Calculated properties

Within DFT-r2SCAN, LaAu5 (P6/mmm) is found to have a B0 of 120 GPa.
Na2Ni2C6O15 (R-3c) was studied in r2SCAN+U, where its shear modulus μ equals 11 GPa and its tensile modulus equals 31 GPa.
MgIn5Nb6O24 (P-1) was studied in DFT-r2SCAN, where its atomic volume equals 12.0 Å3/atom.
Within DFT-HSE06, Ag3NbS4 (P-43n) is found to have a calculated Eg^dir of 1.12 eV and a bandgap calculated with spin–orbit coupling (SOC) of 1.11 eV.